Computed values

formula, system, method, remark, length of the breaking C-C bond at the TS [Å], "transition-state imaginary-mode wavenumber with immobile slab atoms, sign dropped [cm⁻¹]", net Bader charge on the adsorbate in the activated complex [e], ΔZPE‡ (forward) [eV]
C2H6* → 2 CH3* on Ru(10-15), -, rev-vdW-DF2, -, 2.03, 614, -0.16, -0.16
reaction ring-C6* → chain-C6* on Si-terminated IrSi(011) (axes b < a < c), "chain-C6: a chain of bare carbon atoms, ring-C6: a ring of bare carbon atoms", rev-vdW-DF2, -, 1.98, 460, -2.41, -0.07
the reaction CCC* → C2* + C* on Rh(211), -, rev-vdW-DF2, -, 1.85, 407, -1.00, -0.05
the reaction cyclo[CCCHCHCHCH]* → CCHCHCHCHC* on Ir(111), -, rev-vdW-DF2, -, 1.85, 275, -0.43, -0.09
surface reaction CCCH(O)O_ads → HCOO_ads + C2_ads over Mo(321), -, rev-vdW-DF2, -, 2.00, 262, -2.56, -0.05
reaction C2H2* → 2 CH* on Si-terminated hexagonal MoSi2(10-11), -, rev-vdW-DF2, a much lower path may exist, 2.22, 315, -2.14, -0.11